{"compound": "V_O near the a-HfO2/a-SiO2 interface", "system": "0.6 Å into the amorphous HfO2 from interface 2, total charge 0, reaction: the O vacancy + H2 → 2 H on its cations", "method": "hybrid DFT (HSE06)", "remark": "one path at one site in one model; not checked against measurements", "relative energy of the initial state (zero: separated neutral site and H2 gas molecule) [eV]": 0.99, "energy of the transition state with respect to the neutral site plus free H2 [eV]": 1.43, "final-state energy, E_FS, with the bare neutral site and H2 in the gas phase as the energy zero [eV]": -0.70}